DFT results

formula & space group & case & functional & remark & calculated minimum direct energy gap [eV] & experiment \\
\hline
silver indium sulfide & R3̄m, rhombohedral & (112̄0) surface plane, 7.6-Å-thick slab & HSE06@PBE & - & 3.569 & bulk AgInS2 (chalcopyrite, I-42d): band gap = 1.9 eV (298 K, low-temperature form) \\
cubic Ag2O & Pn-3m & (111) surface, 5.4 Å film & PBEsol & - & 0.734 & bulk Ag2O (Pn-3m): band gap = 1.2 eV \\
Se4 Sn1 Ti1 & P2₁/m, monoclinic & two-dimensional structure, 2-layer & PBE+D3(BJ) & doubtful: the gap is so narrow that the bands may be crossed or inverted & 0.283 & - \\
3R-zirconium dichloride & - & two-dimensional structure, 1 layer thick & PBE+D3(BJ) & - & 1.632 & - \\
O3 Sn2 Zn1 & P2₁/m, monoclinic & - & HSE06@PBE & - & 1.361 & - \\
Ir1 S1 Sb1 & Pmn2₁, orthorhombic & - & PBE & - & 0.892 & - \\
ordered Si₀.₅Ge₀.₅ & Pnma, orthorhombic & (100) surface plane, film thickness: 16.3 Å, termination: H & r²SCAN & - & 0.711 & - \\
ZrSnS4 & P2/m & sheet, 3 layers & B3LYP & - & 2.066 & - \\
Al2 B2 N3 P1 & Cm, monoclinic & (010) surface plane, 6.7-Å-thick slab & PBEsol & - & 1.717 & - \\
Al2 As3 In1 & Imm2, orthorhombic & - & PBEsol+D3(BJ) & - & 0.821 & - \\
θ-aluminum oxide & C2/m, monoclinic & (100) surface plane, 11.6-Å-thick slab & HSE06@PBE & - & 6.424 & bulk Al2O3 (α (sapphire), R-3c): band gap = 8.8 eV \\
Ga1 In1 O3 & R3c, rhombohedral & (112̄0) surface plane, 7.9-Å-thick slab & PBEsol & - & 1.419 & bulk Ga1 In1 O3 (β-Ga2O3 type, C2/m): band gap = 3.3 eV (approximate) \\
In6 S1 Se5 & Cm, monoclinic & - & PBE0@PBE & - & 1.717 & - \\
wurtzite copper(I) chloride & - & (112̄0) surface plane, 3.8-Å-thick slab & PBE & - & 1.573 & bulk CuCl (F-43m): band gap = 3.4 eV (direct) \\
C2 Si1 Zr1 & R3m, rhombohedral & - & HSE06 & - & 1.743 & - \\
ordered Hf₀.₅Ti₀.₅O₂ & Pc, monoclinic & - & PBE & - & 2.948 & - \\